Computed values

Formula  Space group  Functional  Result
Y₄SbTe₂S  P2/m  r2SCAN+rVV10  electrons per atom (filled shells, Te 5s) 1.6; band centre from the Fermi level (filled shells, Te 5s) -12.54 eV; electrons per atom (filled shells, Te 5p) 4.6; band centre from the Fermi level (filled shells, Te 5p) -4.17 eV; electrons per atom (filled shells, S 3p) 4.6; band centre from the Fermi level (filled shells, S 3p) -5.52 eV
Ga₄LaCa₃  P4/mmm  r²SCAN  electrons per atom (filled shells, La 5d) 2.4; band centre from the Fermi level (filled shells, La 5d) -2.27 eV; electrons per atom (filled shells, La 4f) 0.2; band centre from the Fermi level (filled shells, La 4f) -0.97 eV; electrons per atom (filled shells, Ga 4s) 1.5; band centre from the Fermi level (filled shells, Ga 4s) -5.95 eV
Au₂Pd  I4/mmm  r²SCAN  electrons per atom (filled shells, Pd 4d) 9.4; band centre from the Fermi level (filled shells, Pd 4d) -2.09 eV; electrons per atom (filled shells, Au 5d) 9.7; band centre from the Fermi level (filled shells, Au 5d) -4.06 eV
In₃ZnPd₂La₃  P-62m  r²SCAN  electrons per atom (filled shells, Zn 3d) 9.9; band centre from the Fermi level (filled shells, Zn 3d) -7.56 eV; electrons per atom (filled shells, In 5s) 1.2; band centre from the Fermi level (filled shells, In 5s) -5.46 eV; electrons per atom (filled shells, In 5p) 2.3; band centre from the Fermi level (filled shells, In 5p) -2.12 eV
Th₂Tl₃KTe₆  C2/m  r2SCAN+rVV10  electrons per atom (filled shells, Th 5f) 0.6; band centre from the valence band top (filled shells, Th 5f) -1.46 eV; electrons per atom (filled shells, Te 5s) 1.7; band centre from the valence band top (filled shells, Te 5s) -10.52 eV; electrons per atom (filled shells, Te 5p) 4.5; band centre from the valence band top (filled shells, Te 5p) -2.03 eV
C₈H₁₆N₂O₆Zn  P2₁/c  r2SCAN+rVV10  electrons per atom (filled shells, C 2p) 2.6; band centre from the valence band top (filled shells, C 2p) -5.31 eV; electrons per atom (filled shells, O 2p) 4.9; band centre from the valence band top (filled shells, O 2p) -3.74 eV
AlGa₂Pd₄Ca  R-3m  r²SCAN  electrons per atom (filled shells, Pd 4d) 9.4; band centre from the Fermi level (filled shells, Pd 4d) -3.61 eV; electrons per atom (filled shells, Ga 4s) 1.2; band centre from the Fermi level (filled shells, Ga 4s) -6.93 eV; electrons per atom (filled shells, Ga 4p) 2.3; band centre from the Fermi level (filled shells, Ga 4p) -3.21 eV
Re₃Se₄Cl  P-1  r2SCAN+rVV10  electrons per atom (filled shells, Re 5d) 5.6; band centre from the valence band top (filled shells, Re 5d) -3.24 eV; electrons per atom (filled shells, Se 4p) 4.3; band centre from the valence band top (filled shells, Se 4p) -3.27 eV; electrons per atom (filled shells, Cl 3p) 5.4; band centre from the valence band top (filled shells, Cl 3p) -2.60 eV
Pt₂Ba₆PI₃  C2/m  r2SCAN+rVV10  electrons per atom (filled shells, I 5p) 5.7; band centre from the Fermi level (filled shells, I 5p) -4.97 eV
LaCa₂NaSe₄  P2/m  r2SCAN+rVV10  electrons per atom (filled shells, La 5d) 1.8; electrons per atom (filled shells, La 4f) 0.2; band centre from the valence band top (filled shells, La 4f) -1.11 eV; electrons per atom (filled shells, Se 4p) 5.1; band centre from the valence band top (filled shells, Se 4p) -1.50 eV
ScCd₂SbO₆  R3  r²SCAN  electrons per atom (filled shells, Sb 5p) 1.1; band centre from the valence band top (filled shells, Sb 5p) -4.36 eV; electrons per atom (filled shells, O 2p) 5.1; band centre from the valence band top (filled shells, O 2p) -2.12 eV
Pd₂AgRb₃F₉  P-3m1  r²SCAN  electrons per atom (filled shells, Rb 4p) 6.0; band centre from the Fermi level (filled shells, Rb 4p) -9.81 eV; electrons per atom (filled shells, Ag 4d) 9.6; band centre from the Fermi level (filled shells, Ag 4d) -2.59 eV; electrons per atom (filled shells, Pd 4d) 8.3; band centre from the Fermi level (filled shells, Pd 4d) -2.55 eV
Cs2CaCdI6  P-3m1  r2SCAN+rVV10  electrons per atom (filled shells, Cs 5p) 6.0; band centre from the valence band top (filled shells, Cs 5p) -7.55 eV; electrons per atom (filled shells, Cd 4d) 10; band centre from the valence band top (filled shells, Cd 4d) -7.78 eV; electrons per atom (filled shells, I 5p) 5.6; band centre from the valence band top (filled shells, I 5p) -1.26 eV
AcNaFr₂I₆  Fm-3m  r2SCAN+rVV10  electrons per atom (filled shells, Ac 6d) 1.9; electrons per atom (filled shells, Ac 5f) 0.5; band centre from the valence band top (filled shells, Ac 5f) -1.47 eV; electrons per atom (filled shells, I 5p) 5.5; band centre from the valence band top (filled shells, I 5p) -0.99 eV
Ga₄Cu₄Ba  I4/m  r²SCAN  electrons per atom (filled shells, Ga 4p) 2.6; band centre from the Fermi level (filled shells, Ga 4p) -3.71 eV
Ga₃ZnBa₆  P2₁/m  r²SCAN  electrons per atom (filled shells, Ga 4p) 2.9; band centre from the Fermi level (filled shells, Ga 4p) -1.04 eV
Pt₄La₂P₃  I-4m2  r²SCAN  electrons per atom (filled shells, P 3p) 3.6; band centre from the Fermi level (filled shells, P 3p) -4.81 eV
RhRu₂La₄  Fdd2  r²SCAN  electrons per atom (filled shells, Rh 4d) 8.4; band centre from the Fermi level (filled shells, Rh 4d) -2.10 eV
AgRbB₂Cl₈  R-3  r2SCAN+rVV10  electrons per atom (filled shells, Rb 4p) 6.0; band centre from the valence band top (filled shells, Rb 4p) -9.11 eV; electrons per atom (filled shells, Ag 4d) 9.9; band centre from the valence band top (filled shells, Ag 4d) -1.47 eV; electrons per atom (filled shells, B 2p) 2.1; electrons per atom (filled shells, Cl 3p) 5.3
Ba4As2S  I-42d  r2SCAN+rVV10  electrons per atom (filled shells, Ba 5p) 6.0; band centre from the valence band top (filled shells, Ba 5p) -13.14 eV; electrons per atom (filled shells, As 4s) 1.8; band centre from the valence band top (filled shells, As 4s) -8.71 eV; electrons per atom (filled shells, As 4p) 5.0; band centre from the valence band top (filled shells, As 4p) -0.78 eV
BPSe₄  I222  r2SCAN+rVV10  electrons per atom (filled shells, B 2p) 2.3; electrons per atom (filled shells, P 3p) 2.9; electrons per atom (filled shells, Se 4p) 4.2; band centre from the valence band top (filled shells, Se 4p) -2.84 eV
Al₂PuK₂Sb₄  C2/m  r2SCAN+rVV10  electrons per atom (filled shells, K 3p) 6.0; band centre from the valence band top (filled shells, K 3p) -14.51 eV; electrons per atom (filled shells, Pu 6d) 2.4; electrons per atom (filled shells, Pu 5f) 5.3; band centre from the valence band top (filled shells, Pu 5f) -1.07 eV; electrons per atom (filled shells, Al 3p) 1.9
Sr8Ge3N4  Cc  r2SCAN+rVV10  electrons per atom (filled shells, Ge 4s) 1.4; band centre from the valence band top (filled shells, Ge 4s) -6.96 eV; electrons per atom (filled shells, Ge 4p) 3.3; band centre from the valence band top (filled shells, Ge 4p) -0.88 eV; electrons per atom (filled shells, N 2p) 4.6; band centre from the valence band top (filled shells, N 2p) -2.29 eV
GaPaF6  Fm-3m  r²SCAN  electrons per atom (filled shells, Pa 5f) 1.4; band centre from the valence band top (filled shells, Pa 5f) -3.75 eV; electrons per atom (filled shells, F 2p) 5.4; band centre from the valence band top (filled shells, F 2p) -3.70 eV